First-principles data

binary-encounter-Bethe (BEB) theory on Hartree-Fock orbitals with an ωB97M-V threshold run on gaseous GaFI2, name: fluorodiiodogallium (remark: not checked against measurements) finished: electron-impact total ionization cross section (TICS) at 100 eV = 12.1 Å², electron-impact total ionization cross section (TICS) at 200 eV = 9.43 Å², electron-impact total ionization cross section (TICS) at 500 eV = 5.59 Å², electron-impact total ionization cross section (TICS) at 1000 eV = 3.45 Å²
binary-encounter-Bethe (BEB) theory on Hartree-Fock orbitals with an ωB97M-V threshold run on gaseous SnBr3I, name: tribromoiodotin (remark: not checked against measurements) finished: electron-impact total ionization cross section (TICS) at 100 eV = 18.1 Å², electron-impact total ionization cross section (TICS) at 200 eV = 13.3 Å², electron-impact total ionization cross section (TICS) at 500 eV = 7.37 Å², electron-impact total ionization cross section (TICS) at 1000 eV = 4.36 Å²
binary-encounter-Bethe (BEB) theory on Hartree-Fock orbitals with an ωB97M-V threshold run on gaseous TeO2(OH), name: hydroxodioxotellurium (remark: not checked against measurements) finished: electron-impact total ionization cross section (TICS) at 100 eV = 7.83 Å², electron-impact total ionization cross section (TICS) at 200 eV = 6.65 Å², electron-impact total ionization cross section (TICS) at 500 eV = 4.11 Å², electron-impact total ionization cross section (TICS) at 1000 eV = 2.54 Å²
binary-encounter-Bethe (BEB) theory on Hartree-Fock orbitals with an ωB97M-V threshold run on gaseous C2H3F, name: fluoroethylene (remark: not checked against measurements) finished: electron-impact total ionization cross section (TICS) at 100 eV = 5.33 Å², electron-impact total ionization cross section (TICS) at 200 eV = 4.51 Å², electron-impact total ionization cross section (TICS) at 500 eV = 2.79 Å², electron-impact total ionization cross section (TICS) at 1000 eV = 1.73 Å²
binary-encounter-Bethe (BEB) theory on Hartree-Fock orbitals with an ωB97M-V threshold run on gaseous LaCl3(AsH3), name: (arsine)trichlorolanthanum (remark: not checked against measurements; Hartree-Fock's electronic state may differ from DFT's) finished: electron-impact total ionization cross section (TICS) at 100 eV = 18.1 Å², electron-impact total ionization cross section (TICS) at 200 eV = 13.8 Å², electron-impact total ionization cross section (TICS) at 500 eV = 7.84 Å², electron-impact total ionization cross section (TICS) at 1000 eV = 4.68 Å²
binary-encounter-Bethe (BEB) theory on Hartree-Fock orbitals with an ωB97M-V threshold run on gaseous HfCl4(NCMe), name: (acetonitrile)tetrachlorohafnium (remark: not checked against measurements; Hartree-Fock's electronic state may differ from DFT's) finished: electron-impact total ionization cross section (TICS) at 100 eV = 21.1 Å², electron-impact total ionization cross section (TICS) at 200 eV = 16.6 Å², electron-impact total ionization cross section (TICS) at 500 eV = 9.64 Å², electron-impact total ionization cross section (TICS) at 1000 eV = 5.82 Å²
binary-encounter-Bethe (BEB) theory on Hartree-Fock orbitals with an ωB97M-V threshold run on gaseous YCl3, name: yttrium trichloride (remark: not checked against measurements; Hartree-Fock's electronic state may differ from DFT's) finished: electron-impact total ionization cross section (TICS) at 100 eV = 12.6 Å², electron-impact total ionization cross section (TICS) at 200 eV = 9.74 Å², electron-impact total ionization cross section (TICS) at 500 eV = 5.61 Å², electron-impact total ionization cross section (TICS) at 1000 eV = 3.37 Å²